Calculated properties

Formula	System	Method	Remark	Harmonic Gibbs free energy of adsorption at 10 Pa and 200 °C [eV]	Harmonic Gibbs free energy of adsorption at 10 Pa and 300 °C [eV]	Harmonic Gibbs free energy of adsorption at 10 Pa and 400 °C [eV]
Ru(0001) with adsorbed NHNH	-	rev-vdW-DF2	this method missed its lab check on binding energies	-1.30	-1.03	-0.77
1,3-cyclohexadiene molecule adsorbed on the (110) surface of molybdenum	chd: 1,3-cyclohexadiene	optB88-vdW//rev-vdW-DF2	the same calculation in rev-vdW-DF2 missed its lab check on binding energies	-1.16	-0.88	-0.60
Rh(211) with adsorbed Al(CH3)3	-	r²SCAN+rVV10//rev-vdW-DF2	the same calculation in rev-vdW-DF2 missed its lab check on binding energies; some starts fell apart, so it may be short-lived; the slab's lower magnetic state isn't used	-1.43	-1.13	-0.84
MoO2Cl2* on tetragonal MoSi2(110) (Mo/Si termination)	-	rev-vdW-DF2	this method missed its lab check on binding energies	-2.24	-1.95	-1.66
SiHBr3/C54-TiSi2(111) (Si-terminated)	-	rev-vdW-DF2	this method missed its lab check on binding energies; some starts fell apart, so it may be short-lived	0.83	1.09	1.34
Al(N(CH3)2)2Cp/Al3Sc(111) (Al/Sc termination)	-	r²SCAN+rVV10//rev-vdW-DF2	the same calculation in rev-vdW-DF2 missed its lab check on binding energies	-0.56	-0.23	0.10
Ir(211) with adsorbed IrF6	-	RPBE//rev-vdW-DF2	the same calculation in rev-vdW-DF2 missed its lab check on binding energies; some starts fell apart, so it may be short-lived	-0.51	-0.26	-0.01